Simulation summary

[TASK] an O vacancy with added NH near the interface of amorphous Al2O3 on ZnO(11-20), 0.5 Å into the amorphous Al2O3 from interface 1 (remark: one site in one model; shallow levels aren't counted; its depth differs with its charge): stable charge with the Fermi level at the VBM of ZnO = 2 e, stable charge with the Fermi level at the CBM of ZnO = 0.00 e